Ir2NiSr2 (Immm, no. 71) by r²SCAN → calculated band-gap energy 0.00 eV
PtZn2O4 (P4322, no. 95) by r²SCAN → mean Bader charge on zinc atoms 1.35 e, mean Bader charge on platinum atoms 1.59 e, mean Bader charge on oxygen atoms -1.07 e
Zn3Ag4Mg4 (I4/mmm, no. 139) by r²SCAN → mean Bader charge on magnesium atoms 1.56 e, mean Bader charge on silver atoms -0.95 e, mean Bader charge on zinc atoms -0.81 e
Al4PtSi (P4/mmm, no. 123) by r²SCAN → G-modulus 50.1 GPa, E-modulus 131 GPa, Poisson's ratio σ 0.31, crystallographic density Dx 5.27 g/cm^3, bulk modulus (K) 112 GPa, Ranganathan–Ostoja-Starzewski anisotropy index 1.1
InSr3Li2 (P-3m1, no. 164) by r²SCAN → unscreened Drude plasma energy 2.10 eV, minimum unscreened plasma energy over polarizations 2.03 eV, lowest plasmon energy 9.05 eV, plasmonic quality factor −ε1/ε2 at 633 nm 0.18, absorptance averaged over the solar spectrum in the opaque limit 41 %, T_vis of a 10 nm film 42 %
Ca4MgB3N6 (Im-3m) by r²SCAN → avg. Bader vol. (Ca) 12.7 Å3, avg. Bader vol. (Mg) 4.7 Å3, avg. Bader vol. (B) 3.6 Å3, avg. Bader vol. (N) 18.9 Å3
Al2GaCu8 (C2/m, no. 12) by r²SCAN → absorptive part of the interband relative permittivity at 0.5 eV 96, absorptive part of the interband relative permittivity at 0.75 eV 35, absorptive part of the interband relative permittivity at 1 eV 14, absorptive part of the interband relative permittivity at 1.25 eV 7.8, absorptive part of the interband relative permittivity at 1.5 eV 5.8, absorptive part of the interband relative permittivity at 2 eV 8.2
K5CmO5 (C2/m) by r²SCAN → effective electron mass at 23° to the [101] direction 2.3 m_0, electron effective mass along b 13 m_0, effective electron mass at 6° to the [10−1] direction 31 m_0
Pd2MgCaGe2 (P-3m1, no. 164) by r²SCAN → magnitude of the Mg quadrupole coupling constant 5.43 MHz, highest pure quadrupole resonance frequency of magnesium 1.63 MHz, principal EFG component Vzz at the Pd site 3.54 ×10²¹ V/m², EFG asymmetry parameter η at the Pd site 0.00, magnitude of the Pd quadrupole coupling constant 56.4 MHz, highest pure quadrupole resonance frequency of palladium 16.9 MHz
Nb3As2 (P4/m) by r²SCAN → Nb 4d orbital occupancy per atom 4.4, Nb 4d-band center vs. EF (occupied states) -2.75 eV, As 4s orbital occupancy per atom 1.4, As 4s-band center vs. EF (occupied states) -12.30 eV, As 4p orbital occupancy per atom 3.5, As 4p-band center vs. EF (occupied states) -4.53 eV
Ir3Nd2Ge5 (Ibam, no. 72) by r²SCAN → ρλ figure of merit along the worst transport axis 34.0 ×10⁻¹⁶ Ω m²
Ni2MgO4 (Pbcm, no. 57) by r2SCAN+U → Ni 3d orbital occupancy per atom 8.1, Ni 3d-band center vs. EF (occupied states) -3.77 eV, O 2p orbital occupancy per atom 5.1, O 2p-band center vs. EF (occupied states) -3.46 eV
La3CSb (P63/mmc, no. 194) by r2SCAN+rVV10 → bulk modulus B 49 GPa
Cr2MnC (Cmcm) by r²SCAN → G-modulus 130 GPa, E-modulus 302 GPa, Poisson's ratio σ 0.16, crystallographic density Dx 6.96 g/cm^3, bulk modulus (K) 144 GPa, Ranganathan–Ostoja-Starzewski anisotropy index 0.30
WIn2O6 (P42/mnm, no. 136) by r²SCAN → In 5s orbital occupancy per atom 0.5, In 5s-band center vs. VBM (occupied states) -5.30 eV, In 5p orbital occupancy per atom 0.6, In 5p-band center vs. VBM (occupied states) -3.64 eV, W 5d orbital occupancy per atom 2.9, W 5d-band center vs. VBM (occupied states) -4.44 eV
NbCa5N5 (Pbcm, no. 57) by r2SCAN + SOC → SOC-induced valence-band spin splitting 0.00 meV, valence-band spin-splitting strength αv 0.00 eV Å, SOC-induced conduction-band spin splitting 0.00 meV, spin-splitting coefficient α for conduction electrons 0.00 eV Å
In2CuRh4Ni (P4/mmm, no. 123) by r²SCAN → logarithmic volume derivative of the magnetic moment 0.94, bulk modulus (K) 189 GPa
NiMn2Zr3 (P4/mmm, no. 123) by r²SCAN → Zr 4d orbital occupancy per atom 3.3, Zr 4d-band center vs. EF (occupied states) -1.82 eV, Mn 3d orbital occupancy per atom 5.6, Mn 3d-band center vs. EF (occupied states) -2.48 eV, Ni 3d orbital occupancy per atom 8.8, Ni 3d-band center vs. EF (occupied states) -2.25 eV
Sn2CaSrP2 (P4mm, no. 99) by r2SCAN+rVV10 → avg. Bader vol. (Sr) 18.7 Å3, avg. Bader vol. (Ca) 14.8 Å3, avg. Bader vol. (Sn) 29.1 Å3, avg. Bader vol. (P) 34.7 Å3
BiRhBaSb (Cmcm, no. 63) by r2SCAN+rVV10 (remark: metallic, and in good metals electrons carry most of the heat) → K/G 2.28, speed of longitudinal sound waves 3.52 km s⁻¹, transverse acoustic velocity 1.85 km s⁻¹, average sound speed v_avg 2.07 km s⁻¹, ΘD 203 K, theoretical minimum κL 0.43 W/(m K)
MoSn2Ba3O9 (C2/m, no. 12) by r2SCAN+U → Mo 4d orbital occupancy per atom 3.8, Mo 4d-band center vs. VBM (occupied states) -3.79 eV, O 2p orbital occupancy per atom 5.2, O 2p-band center vs. VBM (occupied states) -3.26 eV
Zn8Ni4La (I4/mmm, no. 139) by r²SCAN → unscreened Drude plasma energy 4.61 eV, minimum unscreened plasma energy over polarizations 3.42 eV, lowest plasmon energy 13.11 eV, plasmonic quality factor −ε1/ε2 at 633 nm 0.16, absorptance averaged over the solar spectrum in the opaque limit 36 %, T_vis of a 10 nm film 26 %
FeYCsS3 (P21/m, no. 11) by r2SCAN+rVV10 shifted to the HSE06 gap → direct optical absorption onset E_onset at 10 μm⁻¹ 2.24 eV, α_direct at λ = 589 nm 0.00 per μm
Pd2Rh2Nb (Cmcm, no. 63) by r²SCAN → absorptive part ε2 of the interband dielectric function averaged from 800 to 2500 nm 61